Computed values

Crystal, System, Functional, Remark, "Transition-state destabilization relative to the clean surface, both energies referenced to the gas (positive = less stable) [eV]"
reaction Ru(CH2CHCHCH2)(PhEt)* → Ru(cyclo[C(CH2CH2)CHCHCHCHCH])(CH2CHCHCH2)* + H* on Ru(10-15) precovered with 5.9 O per nm², "1.69 nm² cell, PhEt: ethylbenzene", rev-vdW-DF2, "this method missed its lab check on clean surfaces' barriers; the layer rearranges into a higher form than its reference, and a lower one may exist; the search may have missed a lower arrangement of the layer; it binds differently on the clean surface", 1.47